PBEsol predicts that a neutral Vac_{V} center (next to 1 Ti and 13 V) in rhombohedral TiV7 (R-3m, No. 166) (32-atom cell) has a density of states within about 0.4 eV of the Fermi energy of 1.526 states/eV per atom. PBEsol predicts that a Ge_{As} center in cubic Ba4As (Pm-3m, No. 221) (25% Ge) (remark: doubtful) has a density of states within about 0.4 eV of the Fermi energy of 1.298 states/eV per atom. SCAN predicts that tetragonal PtPd4InGe (P4/mmm, No. 123) has a density of states within about 0.4 eV of the Fermi energy of 0.474 states/eV per atom. HSE12s predicts that a neutral Ar interstitial in LaRhGa6 (P4/mmm) (32-atom cell) has a density of states within about 0.4 eV of the Fermi energy of 0.240 states/eV per atom.